Calculated properties

LAK ΔSCF on r²SCAN geometries run on amorphous HfO2 sandwiched between W(110) electrodes with 6.2 additional O atoms/nm², Hf atom (bonded to 7 O at 2.04 to 2.50 Å; bonded to the added O; 3.2 Å into the amorphous HfO2 from the electrode's outer plane) at interstitial O (1.4 Å outside the electrode's outer plane) in a stack (remark: atoms' shifts narrowly missed their lab check; one small model of the interface; the stack has a lower, rebuilt form; without the defect, a final state screened by an electron from the metal, up to 1 eV under the poorly screened one; a final state screened by an electron from the metal, up to 1 eV under the poorly screened one; the frozen core made Hf's shifts 21% too large in test molecules) finished: Hf 4f BE shift vs. the same atom without the defect = 0.32 eV
HSE06 ΔSCF run on film of Hf0.5Zr0.5O2 on SiO2-covered Si(001), Hf atom (bonded to 5 O at 2.00 to 2.11 Å; 2.1 Å from the defect's centre; 3.8 Å into the amorphous Hf0.5Zr0.5O2 from the SiO2/Hf0.5Zr0.5O2 interface nearest the channel's lower face) at an O vacancy (charge 0; 2.8 Å into the amorphous Hf0.5Zr0.5O2 from the SiO2/Hf0.5Zr0.5O2 interface nearest the channel's lower face) in a stack (remark: atoms' shifts narrowly missed their lab check; one small model of the interface; without the defect, a final state kept from drawing electrons into an empty level; a final state kept from drawing electrons into an empty level; the frozen core made Hf's shifts 21% too large in test molecules) finished: Hf 4f BE shift vs. the same atom without the defect = -0.41 eV
HSE06 ΔSCF run on amorphous InGaZnO4 capped with amorphous HfO2, Hf atom (bonded to 5 O at 2.05 to 2.12 Å; 2.1 Å from the defect's centre; 1.3 Å into the amorphous HfO2 from the interface) at an O vacancy (charge 0; 1.8 Å into the amorphous HfO2 from the interface) in a stack (remark: atoms' shifts narrowly missed their lab check; one small model of the interface; this charge may be bound only by the small cell; the frozen core made Hf's shifts 21% too large in test molecules) finished: Hf 4f core-level shift with respect to the mean binding energy in the interior of a-HfO2 without the defect = -0.66 eV
HSE06 ΔSCF on r²SCAN geometries run on ordered Hf0.5Zr0.5O2 (space group No. 7), Al-La pair (Al_Zr–La_Hf), polar orthorhombic phase, Hf and Zr in alternate (001) planes, charge -2, atom: Hf with 7 O at 1.99 to 2.31 Å, 3.8 Å from the defect (remark: such values missed their lab check, which had only other elements; the frozen core may make Hf's shifts 10 to 20% too large) finished: Hf 4f binding energy shift with respect to the pristine bulk = -0.57 eV
PBEsol ΔSCF on r²SCAN geometries run on A-La2O3, Al-Hf pair (Al_La–Hf_La), charge -1, atom: Hf with 5 O at 2.04 to 2.34 Å and 1 Al at 3.14 Å, part of the defect (remark: such values missed their lab check, which had only other elements; the frozen core may make Hf's shifts 10 to 20% too large) finished: ΔEB(Hf 4f) relative to Hf_La (q = +1) = -1.08 eV
HSE06 ΔSCF run on HfO2/nitrided SiO2 on Si(001), Hf atom (bonded to 6 O at 1.93 to 2.24 Å; 1.3 Å into the amorphous HfO2 from the SiO2/HfO2 interface nearest the channel's lower face) in a stack (remark: atoms' shifts narrowly missed their lab check; one small model of the interface; a final state kept from drawing electrons into an empty level; the frozen core made Hf's shifts 21% too large in test molecules) finished: ΔEB(Hf 4f) referenced to the average line position inside the a-HfO2 layer = 0.03 eV
PBEsol ΔSCF on HSE06 geometries run on o-Hf0.5Zr0.5O2(100) on a-SiO2, Hf atom (bonded to 6 O at 1.99 to 2.59 Å and 1 H at 2.03 Å; bonded to the added H; 0.8 Å into the orthorhombic Hf0.5Zr0.5O2 from the interface) at an O vacancy with added 2 H (charge +2; at the interface) in a stack (remark: atoms' shifts narrowly missed their lab check; one small model of the interface; the alloy is an ordered stand-in; the frozen core made Hf's shifts 21% too large in test molecules) finished: Hf 4f BE shift vs. the same atom without the defect = 0.31 eV, contribution of initial-state effects to the hafnium 4f XPS shift compared with the same atom without the defect = 0.40 eV, ΔEB^final(Hf 4f), screening term only, vs. the same atom without the defect = -0.09 eV
r²SCAN ΔSCF on HSE06 geometries run on amorphous In3GaZn2O8 capped with amorphous HfO2, Hf atom (bonded to 5 O at 1.96 to 2.07 Å; 2.3 Å from the defect's centre; 2.1 Å into the amorphous HfO2 from the interface) at an O vacancy with added 2 H (charge +4; at the interface) in a stack (remark: atoms' shifts narrowly missed their lab check; one small model of the interface; includes a wider rearrangement of the stack; the passivant doesn't stay bonded at the defect; the frozen core made Hf's shifts 21% too large in test molecules) finished: Hf 4f core-level shift with respect to the mean binding energy in the interior of a-HfO2 without the defect = 0.95 eV
PBEsol ΔSCF on HSE06 geometries run on monoclinic HfO2(001)/amorphous SiO2 stack, Hf atom (bonded to 5 O at 1.96 to 2.40 Å; 1.8 Å from the defect's centre; 1.3 Å into the monoclinic HfO2 from the interface) at an O vacancy (charge -2; 2.5 Å into the monoclinic HfO2 from the interface) in a stack (remark: atoms' shifts narrowly missed their lab check; one small model of the interface; the frozen core made Hf's shifts 21% too large in test molecules) finished: Hf 4f core-electron binding energy (CEBE) minus its mean inside the monoclinic HfO2 without the defect = -2.24 eV, Hf 4f core-level shift in the initial-state approximation, referenced to the average over interior sites of defect-free m-HfO2 = -1.61 eV, final-state term of ΔEB(Hf 4f) relative to the mean EB inside defect-free monoclinic HfO2 = -0.63 eV
HSE06 ΔSCF on r²SCAN geometries run on monoclinic HfO2 (space group No. 14), C-Ti pair (C_O–Ti_Hf), charge -2, on the O site with 4 Hf at 2.14 to 2.25 Å, atom: Hf with 6 O at 2.06 to 2.27 Å and 1 C at 2.17 Å, 2.2 Å from the defect (remark: such values missed their lab check, which had only other elements; the frozen core may make Hf's shifts 10 to 20% too large) finished: Hf 4f binding energy shift with respect to the pristine bulk = -1.27 eV
PBEsol ΔSCF on HSE06 geometries run on amorphous InGa3Zn2O8 capped with amorphous HfO2, Hf atom (bonded to 7 O at 2.00 to 2.44 Å; 3.0 Å from the defect's centre; 3.1 Å into the amorphous HfO2 from the interface) at an O vacancy (charge +2; 1.1 Å into the amorphous HfO2 from the interface) in a stack (remark: atoms' shifts narrowly missed their lab check; one small model of the interface; includes a wider rearrangement of the stack; the frozen core made Hf's shifts 21% too large in test molecules) finished: Hf 4f core-level shift with respect to the mean binding energy in the interior of a-HfO2 without the defect = 0.55 eV, initial-state (IS) core-level shift ΔEIS of Hf 4f, with the mean binding energy inside the defect-free amorphous HfO2 taken as zero = 0.60 eV, Hf 4f final-state shift, referenced to the mean peak position in the interior of the pristine amorphous HfO2 = -0.05 eV
r²SCAN ΔSCF on HSE06+D3(BJ) geometries run on a-HfO2/ML-WSe2, Hf atom (bonded to 6 O at 1.98 to 2.34 Å; 2.4 Å from the defect's centre; 2.5 Å into the amorphous HfO2 from the interface) at an O vacancy (charge +2; 1.5 Å into the amorphous HfO2 from the interface) in a stack (remark: atoms' shifts narrowly missed their lab check; one small model of the interface; includes a wider rearrangement of the stack; the frozen core made Hf's shifts 21% too large in test molecules) finished: Hf 4f core-level shift with respect to the mean binding energy in the interior of a-HfO2 without the defect = 0.23 eV
PBEsol ΔSCF on r²SCAN geometries run on α-quartz SiO2 (space group P3221), Hf on Si's site next to interstitial Na, charge +1, atom: Hf with 4 O at 1.92 to 1.96 Å, part of the defect (remark: such values missed their lab check, which had only other elements; the frozen core may make Hf's shifts 10 to 20% too large) finished: ΔEB(Hf 4f) relative to Hf_Si (q = 0) = 0.89 eV
PBEsol ΔSCF on HSE06+D3(BJ) geometries run on a-HfO2/ML-MoS2, Hf atom (bonded to 6 O at 1.95 to 2.69 Å; 2.5 Å from the defect's centre; 2.5 Å into the amorphous HfO2 from the interface) at an O vacancy (charge +2; 1.1 Å into the amorphous HfO2 from the interface) in a stack (remark: atoms' shifts narrowly missed their lab check; one small model of the interface; the defect has rebonded away from its first site; the frozen core made Hf's shifts 21% too large in test molecules) finished: Hf 4f core-level shift with respect to the mean binding energy in the interior of a-HfO2 without the defect = 0.00 eV, initial-state (IS) core-level shift ΔEIS of Hf 4f, with the mean binding energy inside the defect-free amorphous HfO2 taken as zero = 0.03 eV, Hf 4f final-state shift, referenced to the mean peak position in the interior of the pristine amorphous HfO2 = -0.03 eV
HSE06 ΔSCF on r²SCAN geometries run on baddeleyite (ZrO2), Hf-N pair (Hf_Zr–N_O), charge -1, on the O site with 4 Zr at 2.15 to 2.27 Å, atom: Hf with 6 O at 2.07 to 2.27 Å and 1 N at 2.18 Å, part of the defect (remark: such values missed their lab check, which had only other elements; the frozen core may make Hf's shifts 10 to 20% too large) finished: ΔEB(Hf 4f) relative to Hf_Zr (q = 0) = -0.47 eV
PBEsol ΔSCF on r²SCAN geometries run on orthorhombic Hf0.5Zr0.5O2 between TiN(111) electrodes, Hf atom (bonded to 4 O at 2.00 to 2.17 Å, 1 H at 2.24 Å and 1 Ti at 2.96 Å; bonded to the added H; 2.8 Å into the orthorhombic Hf0.5Zr0.5O2 from the electrode's outer plane that the polarization points away from) at interstitial H (1.8 Å into the orthorhombic Hf0.5Zr0.5O2 from the electrode's outer plane that the polarization points away from) in a stack (remark: atoms' shifts narrowly missed their lab check; one small model of the interface; the stack's own moments are left out; without the defect, a final state screened by an electron from the metal, up to 1 eV under the poorly screened one; a final state screened by an electron from the metal, up to 1 eV under the poorly screened one; the frozen core made Hf's shifts 21% too large in test molecules) finished: Hf 4f BE shift vs. the same atom without the defect = -0.03 eV, contribution of initial-state effects to the hafnium 4f XPS shift compared with the same atom without the defect = -0.05 eV, ΔEB^final(Hf 4f), screening term only, vs. the same atom without the defect = 0.02 eV